{"compound": "polar orthorhombic (Pca21) Hf0.5Zr0.5O2 with Sb on 12.5% of the cation sites and compensating vacancies on 3.12% of the O sites", "system": "no applied stress, one SQS realization with cell contents Hf14Zr14Sb4O62", "method": "r²SCAN+rVV10", "cell volume normalized per cation site [Å³]": 34.37, "average anion off-centring along the polar direction, relative to the fluorite sites [Å]": 0.235}
{"compound": "Ru(0001)-(1×1)-H with H in all fcc hollows", "system": "Cl atom (bonded to 3 Ru of the surface) of reacted Cl2 (split into 2 × Cl (on Ru)), θ = 0.99 nm⁻²", "method": "PBEsol ΔSCF on r²SCAN+rVV10 geometries", "remark": "not checked against measurements; other products may be lower", "Cl 2p3/2 XPS chemical shift referenced to Cl bonded to Cl in gas-phase Cl2, with the work function of the surface without adsorbate added [eV]": -4.11}
{"compound": "oxygen vacancy (V_O) close to the interface between amorphous HfO2 and amorphous InGa3Zn2O8", "system": "mixed Hf/Zn coordination (2 Hf, 1 Zn), 0.9 Å inside a-HfO2 from interface 2", "method": "r2SCAN", "remark": "one site in one model; one charge is only metastable; not converged with the cell's size; the same calculation in HSE06 missed its lab check", "+1/0 CTL referenced to the VBM of amorphous InGa3Zn2O8 [eV]": 2.01}
{"compound": "GeCl4···N2H4 precursor complex on the gas-phase protolysis pathway to GeCl3NHNH2 + HCl", "system": "spin-zero state", "method": "PW6B95-D3(BJ)//ωB97X-D3(BJ)", "remark": "not checked against measurements", "enthalpy at 298 K with respect to the infinitely separated reactants [kJ mol⁻¹]": -34.4}
{"compound": "gas-phase ion-pair formation e⁻ + AlMe3(NMe3) → AlMe3⁻ + NMe3⁺ + e⁻", "method": "r²SCAN-D4//ωB97X-D3(BJ)", "remark": "not checked against measurements", "thermochemical onset at 0 K [eV]": 8.57}
{"compound": "amorphous Al2O3 with 7.2×10¹⁴ OH/cm²", "system": "GaCl3 adsorbed, slab cell with a surface area of 1.11 nm²", "method": "transition-state theory on r²SCAN+rVV10", "remark": "not checked against measurements; includes a surface proton's move; one patch of a glass that a learned potential made; the slab has a lower form", "Arrhenius activation energy E_a,des for desorption of the intact molecule, T = 250 °C [eV]": 2.10, "base-10 logarithm of the Arrhenius A factor for non-dissociative desorption in s⁻¹ at 250 °C": 17.2, "decadic logarithm of the molecular desorption rate constant in s⁻¹ at 150 °C": -7.8, "decadic logarithm of the molecular desorption rate constant in s⁻¹ at 250 °C": -3.0, "decadic logarithm of the molecular desorption rate constant in s⁻¹ at 350 °C": 0.2, "decadic logarithm of the molecular desorption rate constant in s⁻¹ at 450 °C": 2.5}
{"compound": "clean NiAl(110)", "system": "C atom (bonded to 3 H and C) of intact adsorbed acetic acid, θ = 1.08 nm⁻²", "method": "r²SCAN on r²SCAN+rVV10 geometries", "remark": "at best metastable, as a reacted form is lower; the hole is probably overscreened in this small cell; a charge-transfer final state, so the main line may lie higher", "Bader charge on C in the core-hole state, including the charge of the hole [e]": -1.09, "Bader electrons gained by the adsorbate upon core-hole creation (overestimates the charge transfer)": 0.63}
{"compound": "gaseous Nb(NtBu)Cl", "system": "name: (tert-butylimido)chloroniobium", "method": "r²SCAN-D4//ωB97X-D3(BJ)", "remark": "not checked against measurements; a ground state's spin is unsure", "EA (adiabatic) [eV]": 1.42, "vertical detachment energy of the anion [eV]": 1.78}